amorphous In-Ga-Zn oxide (In:Ga:Zn = 3:2:1), H atom (neighbours Ga at 1.57 Å (which has 3 O), Zn at 1.93 Å (4 O); nearest O at 2.43 and 2.63 Å) at an O vacancy holding one H (charge 0; as H on metal; the missing O was bonded to 1 Ga and 3 Zn; nearest metals Zn at 1.7 Å, Ga at 1.8 Å, Zn at 2.0 Å, In at 3.2 Å and Ga at 3.5 Å) by LAK on r2SCAN geometries (remark: a learned potential made the glass; this form is never the stable one in HSE06) -> s-projected atomic spin population (PAW sphere) 0.001 electrons
gas-phase reaction AlH2(iPr-amd) → AlH(CH3CH(CH3)NC(CH2)NCH(CH3)CH3) + H2, iPr-amd: N,N'-diisopropylacetamidinate by PBE0-D3(BJ) (remark: the same calculation in ωB97M-V missed its lab check on main-group barriers) -> ΔH‡ at 298 K for one step 202.0 kJ mol⁻¹, activation entropy of an individual reaction step at 298 K and 1 bar -36 J/(mol K)
3-atom Mo cluster on bare C54-TiSi2(001), most stable flat-lying geometry by r2SCAN+rVV10 (remark: the thin slab distorts; the surface is metastable, as it has a lower form) -> shortest Mo-Mo distance in the cluster 2.50 Å, min. distance to a surface silicon atom 2.49 Å, Bader charge transfer from the cluster to the support (positive when the cluster loses electrons) -0.24 e, Σm_Hirshfeld over the cluster atoms (spin only) 0.1 μB, adhesion energy relative to the free cluster frozen in its supported geometry (positive = bound) 10.09 eV
diamond (carbon), substitutional chromium, charge-neutral, N↑ − N↓ = 2 by hybrid DFT (HSE06) (remark: from a small supercell, whose images affect the defect strongly) -> interatomic separation r(Cr-C) for the 4 C atoms closest to Cr 1.77 Å, Cr–C bond-stretching stiffness for each of the 4 C atoms closest to Cr 30.0 eV/Å²
Si at the Σ5 (310)[001] symmetric tilt grain boundary in fcc Rh, substituting for Rh, 1.09 solute atoms per nm² by PBEsol + Landauer transport (remark: the same calculation in r2SCAN missed its lab check on pure metals' clean boundaries; may not be converged) -> impurity-induced excess boundary resistance (resistance × area) 0.003 fΩ m², ASR (area-specific resistance) 0.546 fΩ m², mean reflection coefficient for electrons 56.2 %, Landauer–Büttiker conductance per unit area 1.030 ×10¹⁵ S/m²
OH-terminated α-cristobalite SiO2(101) bearing 4.9 single Si–OH groups per square nanometer, C atom (bonded to 2 H and 2 C; one of 2 alike) of intact adsorbed Mg(EtCp)2, coverage = 0.61/nm2 by HSE06 ΔSCF on r2SCAN+rVV10 geometries (remark: its lab check passed, but had no case like this) -> C 1s core-level binding energy (CLBE, from the surface's pre-adsorption vacuum level, aligned to one measured peak) 289.66 eV
indium(III) nitride in #186, inversion domain boundary of the type IDB* on (10-10), εxx = εyy = −2%, with x and y in the plane by PBEsol on r2SCAN geometries (remark: not checked against measurements) -> planar fault energy 250 mJ/m²
Zr2Au in #139, DFT-r2SCAN optimised crystal structure by PBEsol + Boltzmann transport with a constant mean free path (remark: not checked against measurements; the lattice has imaginary phonons at 295 K in one or more functionals) -> Δρ⊥/ρ0 (orbital, averaged over three axes, Bλ = 100 T·nm) 1.1 %, Δρ⊥/ρ0 (orbital, averaged over three axes, Bλ = 1000 T·nm) 37 %, ordinary (orbital) longitudinal magnetoresistance averaged over three axes at a field–mean-free-path product of 100 T nm 0.70 %, ordinary (orbital) longitudinal magnetoresistance averaged over three axes at a field–mean-free-path product of 1000 T nm 16 %
interstitial F in the subsurface of Al-terminated θ-CuAl2(001), least strongly bound atom of the F adlayer (5.5 nm⁻², 4 per cell), lowest-energy site at a depth of up to 2.15 Å, other adatoms remaining on the surface by r2SCAN+rVV10 on rescaled rev-vdW-DF2 geometries (remark: the same calculation in rev-vdW-DF2 missed its lab check on pure metals) -> energy referenced to fluorine adsorbed on the surface 1.31 eV
bare ruthenium(0001), pentakis(dimethylamido)tantalum adsorbed on a full inhibitor layer of acetic acid (bound by AcOH → C2H3O2* + ½ H2; 7.6 per nm²), 1.57 nm² supercell by optB88-vdW//r2SCAN+rVV10 (remark: not checked against measurements) -> E_ads of the molecule (negative = bound) -0.84 eV
the reaction Rh(C2H5)(CO)2* → Rh(C2H4)(CO)2* + H* on Al/Rh-terminated RhAl(110) by RPBE//rev-vdW-DF2 (remark: the barrier may be too low, as DFT didn't follow the whole path) -> forward activation barrier from the adsorbed reactant 0.47 eV
subsurface interstitial P under the Ni/Si-terminated NiSi(111) surface, axes b < a < c, 1.3 P atoms/nm², most stable site up to 2.15 Å deep by rev-vdW-DF2 (remark: metastable, as a structure with a displaced host atom lies over 1 eV lower) -> height h of P above the top atoms of the bare surface -1.83 Å, shortest P–Si distance 2.26 Å, shortest P–Ni distance 2.29 Å, q_Bader(P) -0.89 e